Computed values

formula, system, functional, remark, thermochemical onset at 0 K [eV]
the gas-phase dissociative ionization e⁻ + c-C4H2F4 → C4H2F3⁺ (SMILES F[C]1C=CC1(F)F) + F + 2 e⁻, "parent molecule: 3,3,4,4-tetrafluorocyclobutene", CCSD(T)//ωB97X-D3(BJ), -, 12.84
gas-phase reaction e + HO₂ → O₂ + H⁺ + 2e, parent molecule: hydroperoxyl radical, ωB97M-V//ωB97X-D3(BJ), not checked against measurements, 15.50
gas-phase ion-pair formation e⁻ + TeH(tBu) → TeH⁻ + tBu⁺ + e⁻, -, PBE0-D3(BJ)//ωB97X-D3(BJ), not checked against measurements, 6.66
gas-phase dissociative ionization e⁻ + GaH(NMe2)2 → Ga(NMe2)2⁺ + H + 2 e⁻, -, B2GP-PLYP-D3(BJ)//ωB97X-D3(BJ), not checked against measurements, 9.56
EI fragmentation IrO(OH)₂ + e⁻ → [OH]⁺ + IrO(OH) + 2e⁻ (gas phase), -, B2GP-PLYP-D3(BJ)//ωB97X-D3(BJ), not checked against measurements, 15.76
EI fragmentation Co(SiH₃)(CO)₃ + e⁻ → [SiH₃]⁺ + Co(CO)₃ + 2e⁻ (gas phase), -, B2GP-PLYP-D3(BJ)//ωB97X-D3(BJ), not checked against measurements; the double hybrid and the other functionals disagree; spin-contaminated, 12.15
dissociative electron capture by LiH to give Li + H⁻ in the gas phase, -, ωB97M-V//ωB97X-D3(BJ), not checked against measurements, 1.74
gas-phase dissociative electron attachment e⁻ + Sn(CH2tBu)Cl3 → SnCl3 + CH2tBu⁻, -, r2SCAN-D4//ωB97X-D3(BJ), not checked against measurements, 2.61
dissociation of an isolated ZrH₂F₂ molecule into ZrHF₂ and H⁻ upon capture of a free electron, -, B2GP-PLYP-D3(BJ)//ωB97X-D3(BJ), not checked against measurements, 2.55
gas-phase ion-pair formation e⁻ + B(O)Me → BO⁻ + CH3⁺ + e⁻, -, ωB97M-V//ωB97X-D3(BJ), not checked against measurements, 12.09
the gas-phase ion-pair formation e⁻ + SnH3(iPr) → SnH2(iPr)⁺ + H⁻ + e⁻, -, CCSD(T)//ωB97X-D3(BJ), not checked against measurements, 9.45
gas-phase ion-pair formation e⁻ + InMe(OAc) → In(OAc)⁺ + CH3⁻ + e⁻, -, PBE0-D3(BJ)//ωB97X-D3(BJ), not checked against measurements, 9.50
the gas-phase dissociative electron attachment e⁻ + PdBr → Pd + Br⁻, -, B2GP-PLYP-D3(BJ)//ωB97X-D3(BJ), not checked against measurements, -0.90
the gas-phase ion-pair formation e⁻ + SnCl(NH2) → Sn(NH2)⁺ + Cl⁻ + e⁻, -, CCSD(T)//ωB97X-D3(BJ), not checked against measurements, 7.16
the gas-phase dissociative ionization e⁻ + IrCp(CO)(CNMe) → IrCp(CNMe)⁺ + CO + 2 e⁻, CNMe: methyl isocyanide, PBE0-D3(BJ)//ωB97X-D3(BJ), not checked against measurements, 9.15
ion-pair production in the gas phase (e + C₂F₃I → CF₂CI⁺ + F⁻ + e), parent molecule: trifluoroiodoethylene, PBE0-D3(BJ)//ωB97X-D3(BJ), not checked against measurements, 10.47
gas-phase dissociative ionization e⁻ + BCl2(dmp) → BCl(dmp)⁺ + Cl + 2 e⁻, dmp: 3-dimethylaminopropyl, PBE0-D3(BJ)//ωB97X-D3(BJ), not checked against measurements, 9.62
the gas-phase dissociative electron attachment e⁻ + GaH3(SMe2) → GaH2(SMe2) + H⁻, -, r2SCAN-D4//ωB97X-D3(BJ), not checked against measurements, 2.70
gas-phase ion-pair formation e⁻ + BiPh2 → BiPh⁺ + Ph⁻ + e⁻, -, ωB97M-V//ωB97X-D3(BJ), not checked against measurements, 8.41
gas-phase dissociative electron attachment e⁻ + ZnCl2(NHMe2) → ZnCl(NHMe2)⁻ (as loosely held pieces) + Cl, -, ωB97M-V//ωB97X-D3(BJ), not checked against measurements, 2.95
gas-phase dissociative ionization e⁻ + As(tBu)Cl2 → AsCl2⁺ + tBu + 2 e⁻, -, r2SCAN-D4//ωB97X-D3(BJ), not checked against measurements, 10.84
gas-phase dissociative electron attachment e⁻ + WF5(NHtBu) → WF5 + NHtBu⁻, -, PBE0-D3(BJ)//ωB97X-D3(BJ), not checked against measurements, 2.62
gas-phase dissociative electron attachment e⁻ + ZnEt(OiPr) → ZnEt + OiPr⁻, -, PBE0-D3(BJ)//ωB97X-D3(BJ), not checked against measurements, 1.94
reaction GaFBr₂(g) + e⁻ → GaBr₂⁺(g) + F(g) + 2e⁻, -, CCSD(T)//ωB97X-D3(BJ), not checked against measurements, 13.01
fragmentation of an isolated MgCl(NH₂) molecule into MgCl⁻ and NH₂ upon electron attachment, -, ωB97M-V//ωB97X-D3(BJ), not checked against measurements, 1.99
gas-phase dissociative electron attachment e⁻ + GaCl(NMe2) → GaCl + NMe2⁻, -, B2GP-PLYP-D3(BJ)//ωB97X-D3(BJ), not checked against measurements, 0.45
dissociation of an isolated PCl₂(NCO) molecule into PCl(NCO) and Cl⁻ upon capture of a free electron, -, CCSD(T)//ωB97X-D3(BJ), not checked against measurements, -0.27
gas-phase dissociative electron attachment e⁻ + SiMe2(iPr) → SiMe(iPr)⁻ + CH3, -, B2GP-PLYP-D3(BJ)//ωB97X-D3(BJ), not checked against measurements, 2.16
the gas-phase dissociative ionization e⁻ + Ga(C5Me5)Me → Ga(C5Me5)⁺ + CH3 + 2 e⁻, -, r2SCAN-D4//ωB97X-D3(BJ), not checked against measurements; a structure keeps a stray imaginary mode, 7.45
gas-phase dissociative ionization e⁻ + Mn(MeCp)(CO) → Mn(CO)⁺ + MeCp + 2 e⁻, -, ωB97M-V//ωB97X-D3(BJ), not checked against measurements, 9.86
Cl atom elimination from TaHCl₂ upon gas-phase electron capture to leave the TaHCl⁻ anion, -, PBE0-D3(BJ)//ωB97X-D3(BJ), not checked against measurements; a ground state's spin is unsure, 4.06
F atom elimination from FeF₂ upon gas-phase electron capture to leave the FeF⁻ anion, -, ωB97M-V//ωB97X-D3(BJ), not checked against measurements, 4.28